Computed values

diffusion of the pair of substitutional Mn and a vacancy on Ti sites along the (131) twin boundary in C54 TiSi2, cell setting with a < b < c | r2SCAN (remark: not checked against measurements) | segregation energy from the same defect in bulk TiSi2 (negative if bound): -1.28 eV